Simulation summary

ordered Cd0.8Zn0.2S, (010)-oriented film, slab thickness ca. 10 Å, Miller indices {110} in the underlying cubic lattice, Se substitution at the outermost S positions; HSEsol; computed smallest valence-to-conduction band gap at the same k-point: 2.273 eV
orthorhombic Ta4Nb2Mo (Cmmm); HSE06; average volume per atom: 18.0 Å³ per atom
triclinic V2O5 (vanadium pentoxide) (P-1), Lu incorporated on the vanadium sublattice (Lu_V) (5-fold site), 1/8 substitution; PBEsol; total magnetic moment per cell: 0.000 μB; largest atomic spin magnetic moment: 0.000 μB
monoclinic Ti2Ru3Ni2Al3 (C2/m), (100) face, d_slab = 11.9 Å; r2SCAN; electron work function: 3.73 eV
MgHg4Te5 (Cm), Br substituting for Te (site 5 of 5), 1 in 15; r2SCAN (remark: doubtful); energy of substitution: -0.44 eV
hexagonal Zr6GeSb2 (P-62m); PBEsol; ΔH_f: -0.77 eV atom⁻¹
monoclinic Mg9LaY2 (C2/m), neutral Mg vacancy (V_Mg) (site 1 of 3), simulation box of 36 atoms; HSEsol; average DOS within approximately ±0.4 eV of the Fermi level: 0.735 states/eV per atom
orthorhombic ZrAuAl2 (Cmcm), (001) face, d_slab = 13.4 Å; AM05; average DOS within approximately ±0.2 eV of the Fermi level: 0.690 states/eV per atom
monoclinic ordered Cd0.8Hg0.2O (C2/m), (100) face, d_slab = 19.3 Å; r2SCAN; average DOS within approximately ±0.2 eV of the Fermi level: 0.058 states/eV per atom
rhombohedral CaCoNi2Ga4 (R-3m), (11-20) face, d_slab = 6.0 Å; MACE-MPA-0 (machine-learned potential); surface energy per unit area: 1.07 J m-2
Cu3Au-type MnPt3, Pd incorporated on the Mn sublattice (Pd_Mn), 1/8 substitution; PBEsol; average DOS within approximately ±0.4 eV of the Fermi level: 0.999 states/eV per atom; electron spin polarization in an energy window around E_F: 28.87 %; total magnetic moment per cell: 28.89 μB; largest atomic spin magnetic moment: 3.778 μB
tetragonal Y5ScAl4 (P4/mmm), (110) face, d_slab = 7.5 Å; HSE06; computed bandgap: 0.00 eV
cubic Bi2Pd (Fm-3m), neutral Pd vacancy (V_Pd), supercell of 24 atoms, under palladium-rich conditions; SCAN (remark: doubtful: it includes the strain energy of another functional's geometry); ΔE_f: 1.14 eV
trigonal ZnS (zinc sulfide) (P3m1), Ta incorporated on the Zn sublattice (Ta_Zn) (site 2 of 8), 1/24 substitution; r2SCAN (remark: doubtful: the moment doesn't fit the electron count, so bands are partly filled on this k-mesh); computed widest DOS gap near the Fermi level E_F: 1.492 eV; computed HOMO-LUMO gap: 0.000 eV; vs experiment: undoped ZnS (sphalerite, F-43m): band gap 3.7 eV (0 K)
trigonal Ga7AlTeSe7 (P3m1), neutral Ga vacancy (V_Ga) (site 4 of 7), simulation box of 48 atoms; r²SCAN+D3(BJ) (remark: doubtful); computed widest DOS gap near the Fermi level E_F: 0.348 eV
rhombohedral SrNiAl2 (R-3m), (11-20) face, d_slab = 6.3 Å; MACE-MPA-0 (machine-learned potential); surface energy per unit area: 1.00 J m-2